Q: What does hybrid DFT (HSE06) give for orthorhombic Ba-In compound BaIn (space group Cmcm, No. 63) (structure optimized with r2SCAN, axes chosen so that b > a > c)?
A: The Sharvin conductance per unit area through the (001) plane is 0.123 ×10¹⁵ S/m², the Sharvin conductance per unit area through the (100) plane is 0.115 ×10¹⁵ S/m², the Sharvin conductance per unit area through the (010) plane is 0.104 ×10¹⁵ S/m², the Sharvin conductance per unit area through the (110) plane is 0.118 ×10¹⁵ S/m², the Sharvin conductance per unit area through the (101) plane is 0.129 ×10¹⁵ S/m² and the Sharvin conductance per unit area through the (011) plane is 0.123 ×10¹⁵ S/m².

Q: What does hybrid DFT (HSE06) give for rhombohedral Li-Ga compound Li₃Ga₂ (space group R-3m, No. 166) (r²SCAN geometry)?
A: The Sharvin conductance per unit area through the (0001) plane is 0.427 ×10¹⁵ S/m², the Sharvin conductance per unit area through the (10-10) plane is 0.497 ×10¹⁵ S/m², the Sharvin conductance per unit area through the (11-20) plane is 0.494 ×10¹⁵ S/m² and the Sharvin conductance per unit area through the (10-11) plane is 0.482 ×10¹⁵ S/m².

Task: estimate the r²SCAN + SOC result for orthorhombic Ba-Sn compound Ba₃Sn₅ (space group Cmcm, No. 63) (r²SCAN geometry, b < a < c setting).
Answer: Sharvin conductance per unit area through the (001) plane 0.184 ×10¹⁵ S/m², Sharvin conductance per unit area through the (100) plane 0.155 ×10¹⁵ S/m², Sharvin conductance per unit area through the (010) plane 0.182 ×10¹⁵ S/m², Sharvin conductance per unit area through the (110) plane 0.178 ×10¹⁵ S/m², Sharvin conductance per unit area through the (101) plane 0.171 ×10¹⁵ S/m² and Sharvin conductance per unit area through the (011) plane 0.188 ×10¹⁵ S/m²

Task: estimate the r²SCAN + SOC result for MnP-type rhodium monogermanide (r²SCAN geometry, b < a < c setting).
Answer: Sharvin conductance per unit area through the (001) plane 0.428 ×10¹⁵ S/m², Sharvin conductance per unit area through the (100) plane 0.306 ×10¹⁵ S/m², Sharvin conductance per unit area through the (010) plane 0.773 ×10¹⁵ S/m², Sharvin conductance per unit area through the (110) plane 0.687 ×10¹⁵ S/m², Sharvin conductance per unit area through the (101) plane 0.353 ×10¹⁵ S/m² and Sharvin conductance per unit area through the (011) plane 0.712 ×10¹⁵ S/m²

Q: What does r²SCAN + SOC give for orthorhombic Mo₂NiB₂ (molybdenum nickel boride) (space group Immm, No. 71) (crystal structure from r²SCAN, cell edges a, b, c in order of increasing length)?
A: The Sharvin conductance per unit area through the (001) plane is 0.406 ×10¹⁵ S/m², the Sharvin conductance per unit area through the (100) plane is 0.401 ×10¹⁵ S/m², the Sharvin conductance per unit area through the (010) plane is 0.435 ×10¹⁵ S/m², the Sharvin conductance per unit area through the (110) plane is 0.426 ×10¹⁵ S/m², the Sharvin conductance per unit area through the (101) plane is 0.397 ×10¹⁵ S/m² and the Sharvin conductance per unit area through the (011) plane is 0.433 ×10¹⁵ S/m².

Q: What does DFT (PBEsol) give for orthorhombic Mg-Au compound Mg₂Au (space group Pnma, No. 62) (r²SCAN geometry, b < a < c setting)?
A: The Sharvin conductance per unit area through the (111) plane is 0.718 ×10¹⁵ S/m².

Q: What does r²SCAN + SOC give for NiSi2 (space group Fm-3m) (remark: not checked against measurements)?
A: The Sharvin conductance per unit area through the (001) plane is 0.508 ×10¹⁵ S/m², the Sharvin conductance per unit area through the (110) plane is 0.538 ×10¹⁵ S/m², the Sharvin conductance per unit area through the (111) plane is 0.571 ×10¹⁵ S/m² and the orientation-averaged ballistic conductance per unit area is 0.543 ×10¹⁵ S/m².

Task: estimate the LAK result for orthorhombic Sc₉Ni₅Ge₈ (scandium nickel germanide) (space group Immm, No. 71) (crystal structure from r²SCAN, cell edges a, b, c in order of increasing length).
Answer: Sharvin conductance per unit area through the (001) plane 0.147 ×10¹⁵ S/m², Sharvin conductance per unit area through the (100) plane 0.419 ×10¹⁵ S/m², Sharvin conductance per unit area through the (010) plane 0.219 ×10¹⁵ S/m², Sharvin conductance per unit area through the (110) plane 0.395 ×10¹⁵ S/m², Sharvin conductance per unit area through the (101) plane 0.413 ×10¹⁵ S/m² and Sharvin conductance per unit area through the (011) plane 0.217 ×10¹⁵ S/m²

Task: estimate the DFT (r2SCAN) result for orthorhombic ZrRhGe (zirconium rhodium germanide) (space group Pnma, No. 62) (r²SCAN geometry, b < a < c setting).
Answer: Sharvin conductance per unit area through the (001) plane 0.466 ×10¹⁵ S/m², Sharvin conductance per unit area through the (100) plane 0.361 ×10¹⁵ S/m², Sharvin conductance per unit area through the (010) plane 0.463 ×10¹⁵ S/m², Sharvin conductance per unit area through the (110) plane 0.442 ×10¹⁵ S/m², Sharvin conductance per unit area through the (101) plane 0.417 ×10¹⁵ S/m² and Sharvin conductance per unit area through the (011) plane 0.483 ×10¹⁵ S/m²

Task: estimate the LAK result for tetragonal Ta-Be compound Ta₃Be₂ (space group P4/mbm, No. 127) (remark: not checked against measurements).
Answer: Sharvin conductance per unit area through the (001) plane 0.984 ×10¹⁵ S/m², Sharvin conductance per unit area through the (100) plane 0.685 ×10¹⁵ S/m², Sharvin conductance per unit area through the (110) plane 0.671 ×10¹⁵ S/m², Sharvin conductance per unit area through the (101) plane 0.934 ×10¹⁵ S/m², Sharvin conductance per unit area through the (111) plane 0.894 ×10¹⁵ S/m² and orientation-averaged ballistic conductance per unit area 0.792 ×10¹⁵ S/m²

Q: What does DFT (PBEsol) give for orthorhombic BaPd₄B (barium palladium boride) (space group Pnma, No. 62) (r²SCAN geometry, b < a < c setting)?
A: The Sharvin conductance per unit area through the (001) plane is 0.170 ×10¹⁵ S/m², the Sharvin conductance per unit area through the (100) plane is 0.349 ×10¹⁵ S/m², the Sharvin conductance per unit area through the (010) plane is 0.236 ×10¹⁵ S/m², the Sharvin conductance per unit area through the (110) plane is 0.285 ×10¹⁵ S/m², the Sharvin conductance per unit area through the (101) plane is 0.319 ×10¹⁵ S/m² and the Sharvin conductance per unit area through the (011) plane is 0.227 ×10¹⁵ S/m².

Task: estimate the hybrid DFT (HSE06) result for CaPdCd (space group Pnma) (r2SCAN structure, axes b < a < c).
Answer: Sharvin conductance per unit area through the (111) plane 0.523 ×10¹⁵ S/m²

Q: What does r²SCAN + SOC give for alpha-hafnium metal (r²SCAN geometry)?
A: The Sharvin conductance per unit area through the (0001) plane is 0.552 ×10¹⁵ S/m², the Sharvin conductance per unit area through the (10-10) plane is 0.498 ×10¹⁵ S/m², the Sharvin conductance per unit area through the (11-20) plane is 0.508 ×10¹⁵ S/m² and the Sharvin conductance per unit area through the (10-11) plane is 0.513 ×10¹⁵ S/m².

Task: estimate the LAK result for orthorhombic Y₂CuGe₆ (yttrium copper germanide) (space group Amm2, No. 38) (r²SCAN geometry, b < a < c setting).
Answer: Sharvin conductance per unit area through the (111) plane 0.300 ×10¹⁵ S/m²

Task: estimate the DFT (r2SCAN) result for hafnium indium carbide MAX phase (r²SCAN geometry).
Answer: Sharvin conductance per unit area through the (0001) plane 0.147 ×10¹⁵ S/m², Sharvin conductance per unit area through the (10-10) plane 0.442 ×10¹⁵ S/m², Sharvin conductance per unit area through the (11-20) plane 0.421 ×10¹⁵ S/m² and Sharvin conductance per unit area through the (10-11) plane 0.437 ×10¹⁵ S/m²

Q: What does DFT (r2SCAN) give for Heusler MgNi2In (space group Fm-3m) (r2SCAN structure)?
A: The Sharvin conductance per unit area through the (001) plane is 0.963 ×10¹⁵ S/m², the Sharvin conductance per unit area through the (110) plane is 0.987 ×10¹⁵ S/m² and the Sharvin conductance per unit area through the (111) plane is 1.03 ×10¹⁵ S/m².

Q: What does DFT (PBEsol) give for D022 NbPd₃ (space group I4/mmm, No. 139) (r²SCAN geometry)?
A: The Sharvin conductance per unit area through the (001) plane is 0.465 ×10¹⁵ S/m², the Sharvin conductance per unit area through the (100) plane is 0.589 ×10¹⁵ S/m², the Sharvin conductance per unit area through the (110) plane is 0.630 ×10¹⁵ S/m², the Sharvin conductance per unit area through the (101) plane is 0.563 ×10¹⁵ S/m² and the Sharvin conductance per unit area through the (111) plane is 0.611 ×10¹⁵ S/m².

Task: estimate the r²SCAN + SOC result for orthorhombic HfPtSi (hafnium platinum silicide) (space group Pnma, No. 62) (r²SCAN geometry, b < a < c setting) (remark: its Fermi surface is small, so slight doping could change this greatly).
Answer: Sharvin conductance per unit area through the (111) plane 0.0446 ×10¹⁵ S/m²

Task: estimate the hybrid DFT (HSE06) result for tetragonal LaCuSb₂ (lanthanum copper antimonide) (space group P4/nmm, No. 129) (r²SCAN geometry) (remark: without dispersion, so weakly bound layers or chains may lie too far apart).
Answer: Sharvin conductance per unit area through the (001) plane 0.0983 ×10¹⁵ S/m², Sharvin conductance per unit area through the (100) plane 0.446 ×10¹⁵ S/m², Sharvin conductance per unit area through the (110) plane 0.390 ×10¹⁵ S/m², Sharvin conductance per unit area through the (101) plane 0.414 ×10¹⁵ S/m² and Sharvin conductance per unit area through the (111) plane 0.376 ×10¹⁵ S/m²

Task: estimate the hybrid DFT (HSE06) result for D022 TaNi₃ (remark: not checked against measurements).
Answer: Sharvin conductance per unit area through the (001) plane 0.459 ×10¹⁵ S/m², Sharvin conductance per unit area through the (100) plane 0.579 ×10¹⁵ S/m², Sharvin conductance per unit area through the (110) plane 0.627 ×10¹⁵ S/m², Sharvin conductance per unit area through the (101) plane 0.557 ×10¹⁵ S/m², Sharvin conductance per unit area through the (111) plane 0.609 ×10¹⁵ S/m² and orientation-averaged ballistic conductance per unit area 0.559 ×10¹⁵ S/m²

Q: What does r²SCAN + SOC give for cubic Ru₉Zn₇Sb₈ (ruthenium zinc antimonide) (space group Fm-3m, No. 225) (r²SCAN geometry)?
A: The Sharvin conductance per unit area through the (001) plane is 0.190 ×10¹⁵ S/m², the Sharvin conductance per unit area through the (110) plane is 0.186 ×10¹⁵ S/m² and the Sharvin conductance per unit area through the (111) plane is 0.191 ×10¹⁵ S/m².

Q: What does DFT (r2SCAN) give for 1T-NiTe2 (space group P-3m1) (r2SCAN structure) (remark: without dispersion, so weakly bound layers or chains may lie too far apart)?
A: The Sharvin conductance per unit area through the (0001) plane is 0.500 ×10¹⁵ S/m², the Sharvin conductance per unit area through the (10-10) plane is 0.497 ×10¹⁵ S/m², the Sharvin conductance per unit area through the (11-20) plane is 0.508 ×10¹⁵ S/m² and the Sharvin conductance per unit area through the (10-11) plane is 0.490 ×10¹⁵ S/m².

Q: What does hybrid DFT (HSE06) give for FeB-type hafnium monosilicide (r2SCAN-relaxed structure, b < c < a)?
A: The Sharvin conductance per unit area through the (111) plane is 0.232 ×10¹⁵ S/m².

Task: estimate the DFT (r2SCAN) result for orthorhombic Sr-Au-In compound SrAuIn (space group Pnma, No. 62) (r²SCAN geometry, b < a < c setting).
Answer: Sharvin conductance per unit area through the (111) plane 0.297 ×10¹⁵ S/m²